r²SCAN with HSE06 band edges gives the point defect Ta_C in 4H-carborundum (site 2a, first coordination shell 4 × Si, average site–Si distance 1.89 Å) a zero-phonon energy for electron capture at a centre of charge +2 of 1.78 eV, a relaxation energy for electron capture in charge state +2 of 0.42 eV, an avg. phonon energy (e⁻ capture at q = +2) of 57 meV, a classical energy barrier to non-radiative electron capture by the defect in charge state +2 of 1.10 eV and an emission FWHM at 300 K for electron capture in charge state +2 of 0.41 eV.